First-principles data

When Sc4GeS3 (100) in I4/mmm, #139 (film thickness 7.8 Å) is calculated with SevenNet-0 (machine-learned potential), the surface energy per unit area is 0.5 J/m^2.
When CsAlSe2 (001) in C2/c, #15 (film thickness 11.1 Å) is calculated with PBEsol+D3 (remark: doubtful: it includes the strain energy of another functional's geometry), the surface energy per unit area is 0.6 J/m^2.
We ran HISS on Ba2SrAg (11-20) in R3m, #160 (film thickness 6.8 Å) (remark: doubtful: it includes the strain energy of another functional's geometry) and found that its surface energy per unit area is 0.4 J/m^2.
When LaTaO4 (101) in I41/a, #88 (film thickness 9.7 Å) is calculated with SevenNet-l3i5+D3(BJ) (machine-learned potential), the surface energy per unit area is 1.1 J/m^2.
When the (100) surface of In2Ga3As3Sb2 in Imm2 (6.3 Å film) is calculated with GGA-PBEsol, the surface energy per unit area is 0.5 J/m^2.
We ran PET-OMat-S+D3(BJ) (machine-learned potential) on Cs2CuAuI6 (100) in I4/mmm, #139 (film thickness 8.1 Å) and found that its surface energy per unit area is 0.2 J/m^2.
We ran SG4 on Pd6AlSn2 (10-10) in P-62m, #189 (film thickness 6.1 Å) (remark: doubtful: it includes the strain energy of another functional's geometry) and found that its surface energy per unit area is 1.5 J/m^2.
When the (110) surface of Sc2TiAs3 in I4/mmm (8.0 Å film) is calculated with HSE (remark: doubtful: it includes the strain energy of another functional's geometry), the surface energy per unit area is 0.6 J/m^2.